Calculated properties

Q: What does HSE06 hybrid DFT give for the (111) surface of AlNb4Te4Se4 (space group F-43m) (ending in Nb over 3 Se, from the bulk band edges)?
A: The VBM depth below vacuum is 4.49 eV.

Task: estimate the r2SCAN meta-GGA result for the (100) surface plane of ZnPt(CN)₄ (space group P4₂/mcm) (a half-occupied layer of Zn termination above 2 N, from the bulk band edges).
Answer: VBM depth below vacuum 7.91 eV

Task: estimate the HSE06 hybrid DFT result for the (001) surface plane of AgBiCu₂F₈ (space group I422) (a half-occupied layer of Cu termination above 4 F, from the bulk band edges).
Answer: VBM depth below vacuum 7.87 eV

Q: What does r2SCAN meta-GGA give for the (100) surface plane of GeSi₃ (space group P4̄m2) (GeSi termination above 2 Si, from the bulk band edges)?
A: The VBM depth below vacuum is 5.16 eV.

Task: estimate the HSE06 hybrid DFT result for the (011̄20) surface plane of ZnGa₄As₄S (space group R3m) (ZnGa₄As₄S termination above ZnGa₄As₄S, from the bulk band edges).
Answer: VBM depth below vacuum 5.36 eV

Q: What does r2SCAN meta-GGA give for the (110) surface of Cu4CdZnSn2S8 (space group P-42m) (ending in Cu4S4 over CdZnSn2S4, from the bulk band edges)?
A: The VBM depth below vacuum is 5.69 eV.

Q: What does HSE06 hybrid DFT give for the (110) surface plane of Ba₄HfTi₃O₁₂ (space group I4mm) (a half-occupied layer of O termination above Ba₂Ti₂O₂, from the bulk band edges)?
A: The VBM depth below vacuum is 6.78 eV.

Q: What does r2SCAN meta-GGA give for the (100) surface plane of Cs₂RbBiF₆ (space group Fm3̄m) (RbBiF₄ termination above F, from the bulk band edges)?
A: The VBM depth below vacuum is 4.39 eV.

Q: What does HSE06 hybrid DFT give for the (110) surface plane of alpha-MnSO₄ (O termination above S and 2 O, from the bulk band edges)?
A: The VBM depth below vacuum is 10.11 eV.

Task: estimate the r²SCAN+rVV10 result for the (101) surface plane of chalcopyrite CdSnP₂ (a half-occupied layer of P termination above Cd, P and Sn, from the bulk band edges).
Answer: VBM depth below vacuum 4.89 eV

Q: What does HSE06 hybrid DFT give for the (102) surface plane of BaLa₂MnS₅ (space group I4/mcm) (La termination above S, from the bulk band edges)?
A: The VBM depth below vacuum is 5.33 eV.

Task: estimate the r2SCAN meta-GGA result for the (0001) surface plane of SrZr₄(PO₄)₆ (space group R3̄) (Zr termination above 3 O, from the bulk band edges).
Answer: VBM depth below vacuum 8.65 eV